DFT results

compound & symmetry & case & method & result & measured \\
\hline
ScTiFe4Si4 & Pmc21, No. 26 & transition: Néel & r2SCAN linear response & mean-field Néel temperature T_N from linear-response theory 1465 K; paramagnetic Curie temperature θp from linear-response theory 630 K; energy width of the spin-wave dispersion from a linear-response (LR) calculation 787 meV; magnon velocity from linear response 70.9 km/s & - \\
NiSiP2 & P-1, No. 2 & - & GGA-PBE & volume 15 Å3/atom & - \\
Na4Co3Ti2O10 & P-1, No. 2 & - & r2SCAN+U & mass density 4.37 g cm⁻³; decomposition energy (negative if stable) 63 meV per atom & - \\
Rb5Mn6F17 & Immm & - & r2SCAN+U & mass density 3.97 g cm⁻³; decomposition energy (negative if stable) 47 meV per atom & - \\
BaRu2O6 & P-31m & - & r2SCAN+rVV10 & mass density 5.45 g cm⁻³; decomposition energy (negative if stable) -12 meV per atom; cohesive energy per atom 5.33 eV per atom & - \\
Pb4GeTe5 & R-3m, No. 166 & - & r2SCAN+rVV10 & net magnetization 0.0 Bohr magnetons per atom & - \\
BaAl2S4 & P3121, No. 152 & - & r2SCAN meta-GGA & theoretical direct band gap 3.70 eV & BaAl2S4 (cubic, Pa-3): band gap 4.1 eV \\
LiMnF3 & P6322, No. 182 & - & r2SCAN+U & maximum local moment m_max 4.29 Bohr magnetons; spontaneous magnetization 0.00 T; min(E_non-FM) − EFM -13 meV per magnetic atom & - \\
BaNi3ZnSi4 & Cmcm, No. 63 & NSP calculation & r2SCAN+rVV10 & ΔHf -0.4 eV per atom & - \\
Sr2LuTaO6 & C2/m, No. 12 & - & HSE06 hybrid DFT & theoretical energy gap 5.4 eV & - \\
Rb2KAcCl6 & Fm-3m & - & r2SCAN+rVV10 & volume 38 Å3/atom & - \\
BeCrN2 & P63mc & - & r2SCAN meta-GGA & ΔHf -0.8 eV per atom & - \\